Computed values

Measurements on NaAlO2 (Pna21) find a refractive index of 1.566 (at 589 nm). At the r2SCAN, of the electrons alone, at long wavelengths level, alpha-sodium aluminum dioxide (space group R-3m) shows a n_max − n_min of 0.057 and an optical index n of 1.669.

At the r2SCANh, of the electrons alone, at long wavelengths level, triclinic MgGa(CN2)2(OH) (space group P1) shows a n_max − n_min of 0.472 and an optical index n of 1.837.

According to r2SCANh, of the electrons alone, at long wavelengths, monoclinic HgZn4Si5As10 (space group C2) has a n_max − n_min of 0.015 and an optical index n of 3.288.

According to r2SCAN+U, of the electrons alone, at long wavelengths, trigonal Ba6Sr4Mg2Ga2OsTa2W3O30 (space group P3m1) has a n_max − n_min of 0.061 and an optical index n of 2.141.

According to HSE06, on the structure from r2SCAN, of the electrons alone, at long wavelengths, rhombohedral gadolinium tungsten oxide Gd6WO12 (space group R-3) has a n_max − n_min of 0.051 and an optical index n of 2.034.

According to HSEsol, of the electrons alone, at long wavelengths, tetragonal Al4SiTe4 (space group I-4) has a n_max − n_min of 0.013 and an optical index n of 2.816.

At the HSE06+D3, of the electrons alone, at long wavelengths level, tetragonal copper cadmium gallium telluride CuCd2GaTe4 (space group I-42m) shows a n_max − n_min of 0.003 and an optical index n of 2.845.

In the lab, MoO3 (Pnma) shows a refractive index of 2.3. At the HSE06, of the electrons alone, at long wavelengths level, MoO3 (space group P31c) shows a n_max − n_min of 0.157 and an optical index n of 2.189.

According to r2SCAN, of the electrons alone, at long wavelengths, tetragonal radium titanium oxide RaTiO3 (space group P4mm) has a n_max − n_min of 0.211 and an optical index n of 2.276.

According to r2SCAN, of the electrons alone, at long wavelengths, K2LiTaSe2S2 (space group Fmm2) has a n_max − n_min of 0.118 and an optical index n of 2.092.

At the B3LYP, of the electrons alone, at long wavelengths level, Li2Ti3Pd2AuAl3 (space group Imm2) shows a n_max − n_min of 0.091 and an optical index n of 4.729.

In the lab, CaAl2O4 (P21/c) shows a size of the birefringence of 0.02 (single crystal, at 589 nm) and a refractive index of 1.643 (at 589 nm). At the r2SCAN, of the electrons alone, at long wavelengths level, monoclinic calcium monoaluminate (space group P2_1/m) shows a n_max − n_min of 0.052 and an optical index n of 1.732.